First-principles data

Crystal; Space group; Case; Functional; Remark; Surface energy [J/m2]
Ca2SnTe3; P-3m1, no. 164; (11-20) facet, 8.9 Å film; HISS; doubtful: it includes the strain energy of another functional's geometry; 0.46
Ni4Zn; R-3m; (10-11) surface, 6.5 Å film; r²SCAN; -; 2.09